Simulation summary

compound	space group	system	theory	remark	result
YRh3	P63/mmc	r2SCAN structure	LAK + Boltzmann transport with a constant mean free path	the same calculation in r2SCAN missed its lab check	ordinary weak-field Hall coefficient at 295 K (negative if electron-like) (field along a) -1.02 ×10⁻¹⁰ m³/C; ordinary weak-field Hall coefficient at 295 K (negative if electron-like) (field along c) 2.70 ×10⁻¹⁰ m³/C; ordinary weak-field Hall coefficient at 295 K (negative if electron-like) (averaged over directions) 0.216 ×10⁻¹⁰ m³/C
bare Ru(0001) surface	-	band of the symmetric Ru-O stretch of OH bonded to three Ru (mixed with the skeletal bend at Ru bonded to O and 9 Ru; one mode per cell) at the reacting site after the step H2O → OH* + H* (H2O dissociates at a bond to H), 1.0 nm² cell	DFT-PBEsol	not checked against measurements; the product may have lower forms	infrared intensity (per cell, field normal to the surface) 1.4 km/mol
amorphous multicomponent oxide with In, Ga and Zn cations in a mole ratio of 2:3:1	-	O atom (bonded to 3 Ga; 3.59 Å from the defect) at an O vacancy (charge 0; the missing O was bonded to 2 In and 1 Ga; nearest metals In at 2.2 Å, In at 2.3 Å, Ga at 2.9 Å, In at 3.0 Å and Zn at 3.4 Å)	HSE06 on r²SCAN geometries	such values missed their lab check; a learned potential made the glass; it may ionize in a larger cell	quadrupole coupling C_Q of ¹⁷O 5.68 MHz
isolated system of one neutral neon atom and one neutral platinum atom	-	lowest electronic state found, positive if the Pt end is positive	scalar-relativistic r²SCAN	-	dipole moment (2 Å apart) -1.94 D; dipole moment (2.2 Å apart) -1.37 D; dipole moment (2.4 Å apart) -0.94 D; dipole moment (2.6 Å apart) -0.62 D; dipole moment (2.8 Å apart) -0.40 D
free-standing (111)-cut slab of Pbca TiO₂ (brookite) containing 2 layers of metal atoms	-	indexed on a 9.2 × 5.4 × 5.1 Å cell, bare	r²SCAN+rVV10	not checked against measurements; the k-mesh can miss a band edge	electron affinity (from the bulk band edge, face with the higher vacuum level) 4.69 eV; electron affinity (from the bulk band edge, face with the lower vacuum level) 4.58 eV
AlN	P6₃mc, No. 186	ordered alloy formed by replacing 1 out of every 8 Al atoms with Sc, wurtzite structure, neutral Al7ScN8 cell of symmetry P3m1	DFT-PBEsol	-	mean lattice constant a (of the host's cell) 3.168 Å; mean lattice constant c (of the host's cell) 5.009 Å
polar orthorhombic (Pca21) HfO2 with Ti on 6.25% of the cation sites	-	(111) film at -1% biaxial strain, one quasi-random Hf30Ti2O64 cell, uniform polarization reversal with the polar and spacer layers swapping roles	r²SCAN+rVV10	not checked against measurements	switching barrier 78.1 meV per formula unit; energy of the reversed state relative to the start, with the dopants left in place 0.0 meV per formula unit; spontaneous polarization (half the charge switched along c) 56.8 μC/cm²; spontaneous polarization (normal to the film) 33.5 μC/cm²
single Ta atom on free-standing monolayer 1H-WS₂ with one S of the top layer substituted by O	-	-	HSE06+rVV10 on r²SCAN+rVV10 geometries	the same calculation in r2SCAN+rVV10 missed its lab check	energy relative to the free atom (at the transition state for passing through) -0.75 eV; energy relative to an adatom on the pristine sheet (at the transition state for passing through) 1.42 eV
amorphous In-Ga-Zn oxide (In:Ga:Zn = 3:1:1)	-	Ga atom (bonded to 4 O at 1.80 to 1.86 Å), defect-free, quenched sample 1	DFT-r2SCAN	such values missed their lab check; a learned potential made the glass	quadrupole coupling C_Q of ⁷¹Ga -14.2 MHz; field-gradient asymmetry η 0.65
N₂O adsorbed on Cl-terminated Si(100)-(2×1) with one Cl per dimer atom	-	coverage 0.85 per nm², intact	rev-vdW-DF2//r²SCAN+rVV10	not checked against measurements; at best metastable, as a reacted form is lower in r2SCAN+rVV10	adsorption energy (negative if bound) -0.12 eV
OH-terminated amorphous Al₂O₃ (7.2 OH nm⁻²)	-	Ti atom (bonded to 4 Br, and to 2 O of the surface) of intact adsorbed TiBr4, coverage 0.90 per nm²	HSE06 ΔSCF on r²SCAN+rVV10 geometries	its lab check passed, but had no case like this; one small patch, and a learned potential made the glass; the surface is metastable, as it has a lower form; partly dissociated, with a bond stretched by over 18%; its calibration, in a metal, may not carry over; a bond of the surface opens; less sure, as electrons probably drifted into a level that the hole pulls down; less sure for a transition metal in a compound	core-level Ti 2p3/2 binding energy (from the vacuum level of the adsorbate-free surface, calibrated to one measured line) 462.73 eV
low-density a-InGaZnO₄ (ρ = 5.53 g/cm³)	-	Ga atom (bonded to 4 O; 3.27 Å from the defect) at an O vacancy holding one H (charge -1; as H on metal; the missing O was bonded to 3 In and 1 Ga; nearest metals Ga at 1.9 Å, In at 2.6 Å, In at 2.7 Å, In at 3.1 Å and Ga at 3.2 Å)	LAK on r²SCAN geometries	such values missed their lab check; a learned potential made the glass; metals trap two of the electrons, and in HSE06 such forms are almost never as stable as charge +1; includes a lasting rearrangement of the glass	quadrupole coupling C_Q of ⁷¹Ga -14.1 MHz
Cu	Fm3̄m, No. 225	indium as a solute on the (111) face, unreconstructed, with the A step (close-packed, with a square microfacet), on the vicinal (557) surface with terraces 12.4 Å wide, one In per 7.6 Å of step, with In in place of a top-layer Cu atom at the step's foot	DFT-PBEsol	converged only to about 0.04 eV	change in the work function from the clean surface's 0.05 eV
clean TiN(100) slab	-	N atom (bonded to 2 C and Ta; N-C 1.44 to 1.46 Å, N-Ta 2.05 Å) of intact adsorbed Ta(NMe2)5, coverage 0.86 per nm²	r²SCAN ΔSCF on r²SCAN+rVV10 geometries	its lab check passed, but had no case like this; the hole is probably overscreened in this small cell	core-level N 1s binding energy (from the Fermi level, calibrated to one measured line) 398.67 eV; core-level N 1s binding-energy shift (relative to the substrate's own line) 1.45 eV; final-state (screening) part of the N 1s shift (relative to the substrate's own line) 0.90 eV
zero-bias junction of w-Al₀.₆₇Sc₀.₃₃N(0001) with N-terminated ZrN(111) on both sides	-	8 cation planes thick, ordered alloy with zigzag chains of the rarer cation, rock-salt ZrN strained to fit the film, abrupt single-domain model	PBEsol in Quantum ESPRESSO on r²SCAN+rVV10 geometries	not checked against measurements; an electrode reconstructed	out-of-plane electric field in the film (negative if it opposes the polarization) -4.0 MV/cm
gas-phase dissociative ionization e⁻ + SiMe3(OMe) → SiMe3 + OCH3⁺ (rearranged) + 2 e⁻	-	-	CCSD(T)//ωB97X-D3(BJ)	not checked against measurements	thermochemical threshold energy at 0 K 12.25 eV
MoSi₂	I4/mmm, No. 139	O atoms dispersed at random in the lattice interstices, 3.2 per 100 lattice sites, atoms at rest, averaged over directions	r²SCAN + Kubo-Greenwood on PBEsol geometries	not checked against measurements; over 15% unsure, as the sampled cells differ; the extrapolation to zero broadening is over 20% unsure; the cells have too few levels near the Fermi level for a sure extrapolation; the host has few or slow carriers, so it may be off severalfold	residual resistivity 163 μΩ cm; residual resistivity per defect concentration 51 μΩ cm per % of sites
clean molybdenum (110) versus OH-terminated amorphous SiO₂ (4.1 OH/nm²)	-	initial uptake of tricarbonyl(trimethylenemethane)ruthenium with no inhibitor, precursor at 10 Pa	transition-state theory on optB88-vdW//r²SCAN+rVV10 (no better than guessing on published processes)	r2SCAN+rVV10 missed its lab check on sticking probabilities; first steps on ideal surfaces, not a film's selectivity; one patch of a glass that a learned potential made; the reference surface relaxed to a lower form; the slab has a lower form; this approach missed its lab check on selectivity; uptake on Mo(110) may be too high	log10 of the uptake rate on Mo(110) over that on SiO2 (150 °C) 4.6
interstitial Li in a-SiCN:H with 21 at.% H	-	charge +1, Fermi level at mid-gap, mean over cells' lowest sites	r²SCAN+rVV10 on r²SCAN geometries	not checked against measurements; the glass is a bond-switching model; the guest binds to a flaw of the glass in some cells; the glass settled further in some cells	solution energy (against bulk Li) -1.24 eV; solution energy (against a free Li atom) -2.86 eV
Sc-substituted wurtzite GaN (16.7% cation-site substitution)	-	(0001) film at -3% biaxial strain, one quasi-random Ga40Sc8N48 cell	DFT (LDA)	not checked against measurements	lattice constant a 3.112 Å; lattice constant c 5.272 Å
native copper oxide modeled as Cu₂O(100) with 5.6 bridging OH nm⁻²	-	reaction O-H* + Ta(NMe2)5 → O-Ta(NMe2)4* + HNMe2 (Ta(NMe2)5 = pentakis(dimethylamido)tantalum), 1.43 nm² cell, gas at 10 Pa	transition-state theory on HSE06-D3(BJ)//r²SCAN+rVV10	r2SCAN+rVV10 missed its lab check on sticking probabilities	log10 of the net rate per site in s⁻¹, ignoring competing reactions (150 °C) 4.1; log10 of the net rate per site in s⁻¹, ignoring competing reactions (250 °C) 4.0; log10 of the net rate per site in s⁻¹, ignoring competing reactions (350 °C) 3.6; log10 of the net rate per site in s⁻¹, ignoring competing reactions (450 °C) 2.8
TaN	P6̄2m, No. 189	bound O–vacancy pair, with the vacancy on the N site,, O next to 5 Ta	r²SCAN+rVV10 on rescaled r²SCAN geometries	not checked against measurements	binding energy of interstitial O to the vacancy (positive if they attract, without zero-point energy) 2.00 eV; binding energy of interstitial O to the vacancy (positive if they attract, with zero-point energy from r2SCAN) 2.04 eV
amorphous In-Ga-Zn oxide (In:Ga:Zn = 4:2:3)	-	O atom (bonded to 2 In, 1 Ga and 1 Zn; to 1 In, 1 Ga and 1 Zn without the defect; 3.12 Å from the defect) at interstitial H (charge +1; as a hydroxyl; nearest metals Ga at 2.4 Å, Zn at 2.5 Å, In at 2.5 Å, Zn at 2.7 Å and In at 2.7 Å)	DFT-r2SCAN	such values missed their lab check; a learned potential made the glass	quadrupole coupling C_Q of ¹⁷O 4.71 MHz; field-gradient asymmetry η 0.83
hydrogenated amorphous silicon carbonitride (SiCN:H) with 39% H (modelled as Si36N22C28H54)	-	reaction Si-H + NH3 → Si-NH2 + H2 of one molecule with one Si-H bond, at the bond with the lowest transition state found	r²SCAN+rVV10	barely checked against measurements; the glass is a bond-switching model; probably about 0.2 eV too low, to judge by coupled cluster on molecules	activation barrier (from the molecule's lowest state beside the bond) 1.24 eV
interstitial F at the coincidence interface of tetragonal MoSi2(110) with N-terminated TiN(111)	-	one solute atom per 0.71 nm², matched at 4:9 surface cells, rotated by 0.1°, TiN strained by 0.9% and 0.6%	DFT-PBEsol	not checked against measurements; an idealized interface, with no sites tried inside the TiN	segregation energy from an interstitial site in bulk MoSi2 (negative if bound) (most stable site) -5.28 eV
solid Ga(hfac)(Me)2	-	molecular crystal, space group I41/a, 8 formula units per primitive cell, hypothetical packing copied from the In analogue, an ordered model of a disordered crystal	rev-vdW-DF2	this method missed its lab check on differences between like compounds; this functional's sublimation energies depend on the pseudopotentials	static sublimation energy (no vibrations) 70.7 kJ/mol; sublimation enthalpy at 298 K (estimated as the static energy minus 2RT) 65.7 kJ/mol; energy to separate the crystal into unrelaxed molecules 74.4 kJ/mol; energy change of a free molecule on relaxing from its shape in the crystal -3.7 kJ/mol
dissociation of adsorbed CH₃N(C)CH₂CH₂NCH₂ into adsorbed CH₃N(C)CH₂CH₂NCH and H on the Al/Ni-terminated NiAl(110) surface	-	-	optB88-vdW//rev-vdW-DF2	the same calculation in rev-vdW-DF2 missed its lab check	activation barrier from the adsorbed reactant 0.60 eV
an N vacancy in a stack of amorphous HfO2 between TaN(001) electrodes	-	in the electrode's outer plane at interface 1, at a site bonded to 1 Hf + 5 Ta, 8.0×10¹³ per cm²	DFT-r2SCAN	one site in one model	shortest distance across the vacancy, Ta-Ta 2.88 Å
β-Ga₂O₃:Sn (C2/m) with [Sn] = 1.6×10²¹ cm⁻³ (4.17% of the Ga sites)	-	periodic array of neutral dopants, site beside 6 O, at the undoped r2SCAN lattice, site symmetry m, no spin-orbit coupling	TASK on r²SCAN geometries	not checked against measurements	band velocity relative to the undoped band's (corrected for the array's band folding, at the Fermi surface) 0.99; spectral weight kept by the unfolded band (at the Fermi surface) 91 %; share of the band on Sn (at the Fermi surface) 8.7 %; share of the band on the replaced atom before doping (at the Fermi surface) 2.1 %
the coincidence interface of RuAl(110) with Ti(0001)	-	matched at 10:18 surface cells, rotated by 5.3°, Ti strained by -2.2% and -4.2%	DFT-PBEsol	the same calculation in r2SCAN missed its lab check; an idealized interface; the partner is strained, as a thick film wouldn't be; its electronic or magnetic state is unsure	work of adhesion 5.01 J/m²
SiO₂(101) (α-cristobalite, 4.9 NH₂/nm²)	-	band of the rock of CH3 bonded to N (mixed with the rock of CH3 bonded to C; the lower in wavenumber of 2 such; 5 modes per cell) at the reacting site after the step N-H* + Hf(NEtMe)4 → N-Hf(NEtMe)3* + HNEtMe, 1.6 nm² cell	DFT-PBEsol	not checked against measurements; one of several forms of this termination; the product may have lower forms; rough, from few k-points	infrared intensity (per cell, summed over both in-plane directions) 5.6 km/mol
monoclinic HfO₂	-	Mo on the Hf site, in its lowest form at each charge	DD-r²SCAN	not checked against measurements	transition level above valence band (+1/0) 2.89 eV; pressure coefficient of the transition level's height above the valence band (+1/0) 16 meV/GPa; pressure coefficient of the transition level's depth below the conduction band (+1/0) -8 meV/GPa